Simulation summary

According to r2SCAN+rVV10, Ca4Ag3Zn (Pmm2) has a density of 4.35 g cm⁻³, an E_hull (compound itself excluded from the hull) of 6 meV/atom, an E_coh of 2.77 eV per atom and an electronic DOS g(E_F) of 0.56 per eV per atom.